L12 Fe3Al, (111) face, slab thickness = 4.2 Å
functional: PBE
net magnetization: 1.8 Bohr magnetons per atom

ZrCo2Si2 (I4/mmm, tetragonal), (100) face, slab thickness = 9.3 Å
functional: PBEsol
E_surf: 2.9 J/m2

Zn5SeTe4 (R3m, rhombohedral)
functional: PBE
harmonic mean of the directional hole effective masses: 0.210 m₀

Ge3Si3N8 (Imm2, orthorhombic), S replacing N (S_N) (site 4 of 4), on 1 of 16 sublattice sites
functional: r2SCAN
unit-cell edge length a: 5.697 angstrom
unit-cell parameter b: 5.776 angstrom
lattice parameter c: 8.113 angstrom
mean dopant–neighbour distance over the 4 closest atoms: 2.239 angstrom
relative change in volume per atom: 5.059 %

Ru2Ba3KO9 (P63/mmc, hexagonal), neutral O interstitial (O_i), 30-atom cell, chemical potentials of the pure elements
functional: MACE-MPA-0+D3(BJ) (machine-learned potential)
E_form: -0.2 eV

ScInO3 (C2/m, monoclinic), (001) face, slab thickness = 13.1 Å
functional: MACE-MPA-0 (machine-learned potential)
E_surf: 0.8 J/m2

MnP-type nickel germanide, (001) face, slab thickness = 11.5 Å
functional: revPBE
work function Φ: 4.2 eV

Ge7Si5 (Cm, monoclinic), neutral Ge vacancy (V_Ge) (site 7 of 7), 36-site supercell, μ_Ge at the Ge-rich limit
functional: AM05
remark: doubtful: it includes the strain energy of another functional's geometry
E_form: 3.5 eV

Al2SeS (P-6m2, hexagonal), neutral Al-on-Se antisite defect (Al_Se), 32 atoms/cell
functional: r²SCAN+D3(BJ)
remark: doubtful
total magnetic moment per cell: 1 μ_B

LuRbSe2 (R-3m, rhombohedral), As replacing Se (As_Se), on 1 of 14 sublattice sites
functional: PBE
calculated largest E_g near the Fermi energy: 1.653 eV
calculated energy separation between the highest filled and lowest empty states: 0.000 eV

Ni6CoMn (P4/mmm, tetragonal)
functional: PBE
unit-cell edge length a: 3.544 angstrom
lattice parameter c: 7.111 angstrom
theoretical density: 8.665 g cm⁻³
average nearest-neighbor distance: 2.486 angstrom
mean bond length at the Ni site for 12-fold coordination: 2.509 angstrom

ZnCdSe2 (P3m1, trigonal), Bi replacing Se (Bi_Se) (next to 3 Cd and 1 Zn), on 1 of 16 sublattice sites
functional: r2SCAN
substitutional energy: 2.9 eV